Simulation summary

- Zn<sub>3</sub>CdSe<sub>2</sub>STe (Cm): DFT-HSE06 enthalpy of formation -0.8 eV atom⁻¹